Calculations on Th4C3N (space group R-3m) with r2SCAN yield a mean atomic volume of 19 Å^3/atom. Calculations on Sc3B3N (space group P-3m1, No. 164) with PBEsol yield a mean atomic volume of 11 Å^3/atom. Calculations on Ta2NbNi2RuB4 (space group Pmm2, No. 25) with PBEsol yield a mean atomic volume of 11 Å^3/atom. Calculations on Ba2NiUO6 (barium nickel uranium oxide) (space group Fm-3m, No. 225) with r2SCAN+U yield a mean atomic volume of 15 Å^3/atom. Calculations on CaLaSiI3 (space group P-3m1) with r2SCAN yield a mean atomic volume of 37 Å^3/atom. Calculations on NiGeO3 (space group R-3, No. 148) with r2SCAN+U yield a mean atomic volume of 10 Å^3/atom. With r2SCAN+U, we obtain for Li3UF6 (lithium uranium fluoride) (space group P21/m, No. 11) a mean atomic volume of 11 Å^3/atom. Calculations on La2AsCl2 (space group R-3m) with LDA yield a mean atomic volume of 28 Å^3/atom. With r2SCAN+D4, we obtain for Hf3TeSe5 (space group P31m) a mean atomic volume of 27 Å^3/atom. Calculations on Fe3Co9Si4 (space group Pm-3m) with r2SCAN yield a mean atomic volume of 11 Å^3/atom. Calculations on intermetallic BaAg8 (space group Cmmm, No. 65) with r2SCAN yield a mean atomic volume of 22 Å^3/atom. With r2SCAN+rVV10, we obtain for VO2F (space group Pmmn) a mean atomic volume of 13 Å^3/atom.